Calculated properties

1. amorphous InGaZnO4 (cooled at 270 K/ps), In atom (bonded to 6 O; 3.59 Å from the defect) at an O vacancy holding one H (charge +1; as H on metal; the missing O was bonded to 2 In, 1 Ga and 1 Zn; nearest metals Ga at 1.8 Å, In at 2.2 Å, In at 2.3 Å, Zn at 2.4 Å and In at 3.6 Å): HSE06 on r2SCAN geometries (remark: such values missed their lab check, which had only other elements; a learned potential made the glass) C_Q(¹¹⁵In) 101 MHz